Within r²SCAN, the recoil ejection of OH from the surface of hydroxylated monoclinic HfO2(-111), with 2.3 terminal OH and 2.3 bridging OH per nm² (whole OH group kicked along the outward surface normal, 1 O–Hf bond to the surface, group's O atom 0.57 Å below the topmost atom, 1.31 nm² cell, 0 K) (remark: not checked against measurements) is found to have an energy required to fully detach neutral OH without re-optimisation of either fragment of 5.96 eV.
the intermediate in the aqueous cleavage of the Si-N bond of Si(OH)3-NHBH2 (a cluster model of SiBN) by OH⁻ (3 further explicit waters, etchant at 1 mol/L, associative path; at this point: adduct) was studied in ωB97M-V/SMD//B3LYP-D4, where its bond order (Wiberg) of the Si–N linkage to the departing fragment equals 0.55, its IAO atomic charge at the Si centre equals 1.83 e and its intrinsic atomic orbital (IAO) charge of the departing nitrogen equals -0.91 e.
A Ga atom (bonded to 5 O; to 4 O without the defect; 3.78 Å from the defect) at interstitial H (charge -1; as H on metal; nearest metals Zn at 1.7 Å, Zn at 1.7 Å, Zn at 2.4 Å, Zn at 3.1 Å and In at 3.1 Å) in amorphous In-Ga-Zn oxide (In:Ga:Zn = 1:3:2) was studied in HSE06 on r2SCAN geometries (remark: such values missed their lab check; a learned potential made the glass; usually not the lowest form at this charge), where its C_Q(⁷¹Ga) equals 9.9 MHz.
Within r2SCAN-D4//ωB97X-D3(BJ), the gas-phase dissociation SiMe2(OH) → SiMe(OH) + CH3 (remark: not checked against measurements) is found to have a 0 K bond dissociation energy of 2.33 eV.
Cu vacancy in Cu3Al in Pmmn (the 2b Cu site, with the a axis shorter than b) was studied in PBEsol + defect scattering theory (remark: not checked against measurements), where its orientationally averaged specific residual resistivity (dilute limit) equals 2.99 μΩ cm per at.%.
Within HSE06 (partly with r2SCAN force constants) + T-matrix and Boltzmann transport, Fe in an interstitial position in c-boron arsenide (charge state 0, 2 unpaired spins, defect concentration 1e20 cm⁻³) (remark: the same calculation in r2SCAN missed its lab check; leaves out scattering by the defect's spin or reorientation; from a small supercell, whose images affect the defect strongly) is found to have a loss of lattice thermal conductivity (LTC) at 300 K of 91 % and an increase in inverse thermal conductivity at 300 K of 6.0 m K/kW.
Within HSE06 on r2SCAN geometries, an H atom (neighbours Ga at 1.69 Å (which has 3 O), Zn at 1.85 Å (3 O), Zn at 1.92 Å (3 O); nearest O at 2.55 and 2.73 Å) at an O vacancy holding one H (charge 0; as H on metal; the missing O was bonded to 1 Ga and 3 Zn; nearest metals Zn at 1.8 Å, Ga at 1.8 Å, Zn at 2.9 Å, Zn at 3.4 Å and Zn at 3.4 Å) in amorphous 1:1:2 indium-gallium-zinc oxide (remark: not checked against measurements; a learned potential made the glass; this form is never the stable one in HSE06) is found to have an A_iso(¹H) of 3.2 MHz, a ¹H HFCC (smallest-magnitude principal component) of 1.9 MHz, a ¹H hyperfine interaction along the principal axis of second-strongest coupling of 2.2 MHz and an A_max(¹H) (hyperfine principal value of largest magnitude) of 5.5 MHz.
Within r²SCAN, B-doped Σ11 (113)[11̄0] symmetric tilt grain boundary in fcc Ir (most stable site, solute coverage of 1 atom per 0.86 nm²) is found to have a minimum B-Ir distance from the solute of 2.12 angstrom, a net Bader charge of the B solute of 0.33 e and a Voronoi cell volume of the B solute of 9.3 Å³.
A C atom (in C4H10Ga; bonded to 3 H and C; one of 2 alike) of reacted GaEt3 (split into C4H10Ga (on Co and Si) and C2H5 (on Si)) on (111)-oriented CoSi₂ with a bare surface ending in the atomic planes Si, Co, Si (at a coverage of 0.91/nm²) was studied in r2SCAN ΔSCF on r2SCAN+rVV10 geometries (remark: its lab check passed, but had no case like this; other products may be lower), where its C 1s binding energy (referenced to the Fermi level, calibrated to one measured line) equals 283.94 eV.
Within r²SCAN, the (1 1 0) surface of GaAs (gallium arsenide) in F4̄3m (slab thickness 18.0 Å, 1×1 surface unit cell, geometry optimized, interplanar distance at the cut 2.00 Å, mixed Ga/As termination on both faces, As at depth 2.25 Å from the uppermost atom) is found to have an atomic displacement along the outward surface normal from the bulk-truncated position of -0.02 angstrom, a lateral displacement relative to the bulk-terminated position of 0.02 angstrom, a Bader charge of -0.75 e and a minimum As-Ga distance of 2.419 angstrom.
Within RPBE//r2SCAN+rVV10, the reaction Zr* + 4 F* + 2 Al(CH3)3(g) → Zr vacancy + ZrF2(CH3)2(g) + 2 AlF(CH3)2(g) at a top Zr atom (originally bonded to 6 F) on ZrF₄ in amorphous form (A = 1.39 nm² per surface cell) (remark: r2SCAN+rVV10 missed its lab check on which materials etch; one site of one small amorphous model) is found to have a net reaction energy per atom removed of 1.96 eV.
gaseous RuO2H2⁻ (doublet, anion of: dihydridodioxoruthenium) was studied in ωB97X-D3(BJ), where its Hirshfeld charge of the ruthenium atom equals 0.31 e, its net charge on each O atom from Hirshfeld population analysis equals -0.52 e, its net charge on each H atom from Hirshfeld population analysis equals -0.14 e, its Hirshfeld spin population on the Ru atom equals 0.55, its spin population (Hirshfeld) of each oxygen atom equals 0.24 and its spin population (Hirshfeld) of each hydrogen atom equals -0.01.
CHF₃ adsorbed at the bare (110) facet of NiAl (coverage 1.08 × 10¹⁴ cm⁻², molecular state) was studied in r2SCAN+rVV10, where its net QTAIM charge of the adsorbate equals -0.05 e and its work function shift upon adsorption equals 0.27 eV.
substitutional Cu on the Ni site in amorphous Ni₅₀Ta₅₀ (average over sites) was studied in PBEsol on r2SCAN geometries (remark: not checked against measurements; a learned potential made the glass; only 2 sites gave a value; sites were chosen for an easy hop of the host's atom), where its defect-pair binding energy with a neighbouring V_Ni (positive: attractive, negative: repulsive) equals -0.07 eV and its migration energy for exchange with a neighbouring Ni vacancy equals 1.46 eV.
Within optB88-vdW//rev-vdW-DF2, the reaction Ti(N(CH3)2)2Cl2* → Ti(N(CH3)2)2Cl* + Cl* on Si-terminated C54-TiSi2(111) (remark: this method puts whole depositions too far uphill) is found to have a reaction energy E_rxn, non-interacting separate adsorbates of 0.56 eV.
Within optB86b-vdW on r2SCAN geometries, Ru migration by the vacancy mechanism in NbN in P-6m2 (on Nb's site, paired with a vacancy of Nb) (remark: not checked against measurements; activation energies built on it missed their lab check) is found to have an E_m in the (001) plane of 3.16 eV, an upper-bound activation energy for migration in three dimensions of 3.94 eV and a highest saddle-point energy for solute jumps, relative to the most stable solute–vacancy pair of 3.06 eV.
Within scalar-relativistic r2SCAN, an isolated pair of neutral As and Ag atoms (lowest electronic state found) (remark: the basis may hold a barely bound electron too tightly) is found to have a highest occupied molecular orbital energy at a separation of 0.35 Å of -0.41 eV.
Within transition-state theory on ωB97M-V//r2SCAN+rVV10, H2O adsorbed on a full inhibitor layer of (dimethylamino)trimethylsilane (bound by SiMe3(NMe2) + H* → SiC3H9* + C2H7N; 0.7 per nm²) on methylated amorphous SiO₂ with 2.8 × 10¹⁴ Si-CH₃/cm² and 1.4 × 10¹⁴ OH/cm² (SiOCH model) (1.45 nm² supercell, gas pressure 10 Pa) (remark: r2SCAN+rVV10 missed its lab check on layers' densities and losses; one patch of a glass that a learned potential made; the slab may have a lower form) is found to have a log10 of the fractional coverage of physisorbed or chemisorbed intact molecules in equilibrium with the gas at 250 °C, not counting reactions of -7.7.
B-substituted wurtzite AlN (16.7% cation-site substitution) (Al₄₀B₈N₄₈ SQS (one configuration), (0001) film strained biaxially by 0%, homogeneous +P to -P or reverse switching through the layered hexagonal structure) was studied in LDA (remark: the same calculation in r2SCAN+rVV10 missed its lab check; real films switch at far lower fields), where its intrinsic coercive field from the maximum slope of the switching path, forward equals 38.0 MV/cm and its backward intrinsic coercive field (maximum-slope estimate from the switching path) equals 38.0 MV/cm.
a wurtzite GaN(0001) film sandwiched between O-terminated RuO₂(101) electrodes under short-circuit conditions (monodomain film of 8 cation layers, rutile RuO₂ electrodes strained to the film lattice) was studied in spin-polarized r2SCAN+rVV10 on geometries relaxed without spin (remark: the same calculation in HSE06 missed its lab check; the electrode is strained by up to 5.2%; an electrode reconstructed; an interface reacted; in GaN, electron barriers came out too high and hole barriers too low), where its electron Schottky barrier height with polarization pointing away from the interface equals 1.64 eV, its φ_Bn at the interface where P points from the film into the electrode equals 0.82 eV, its p-type SBH (polarization away from the interface) equals 0.71 eV and its hole SBH at the interface on the head side of the polarization vector equals 1.53 eV.
gaseous Se(CF3) (name: (trifluoromethyl)selenium) was studied in ωB97M-V without VV10//ωB97X-D3(BJ), where its permanent electric dipole moment equals 1.27 D.
An O atom (neighbours Ga at 1.83 Å (which has 4 O), Zn at 1.85 Å (3 O), Zn at 1.94 Å (3 O); 2.5 Å from the defect) at an O vacancy holding one H (charge +1; as H on metal; the missing O was bonded to 2 Ga and 1 Zn; nearest metals Ga at 1.8 Å, Zn at 2.3 Å, Ga at 2.3 Å, Zn at 3.1 Å and Ga at 3.1 Å) in amorphous 1:3:6 indium-gallium-zinc oxide was studied in r²SCAN (remark: such values missed their lab check; a learned potential made the glass), where its ¹⁷O QCC (C_Q) equals 5.30 MHz and its asymmetry parameter η of the electric field gradient tensor equals 0.26.
Within HSE06 on r2SCAN geometries, an In atom (bonded to 7 O at 2.14 to 2.46 Å) in a-InGaZnO₄ (cooling rate 3 K/ps) (pristine, quenched model 7) (remark: such values missed their lab check, which had only other elements; a learned potential made the glass) is found to have a quadrupole coupling constant C_Q of ¹¹⁵In of -135 MHz.
Within CCSD(T) with measured sublimation enthalpies, the reaction MoHCp(CO)3(g) + 10/3 O3(g) → Mo(s) + 5 CO2(g) + 3 CO(g) + 3 H2(g) is found to have an enthalpy of reaction at 298 K of -25.48 eV.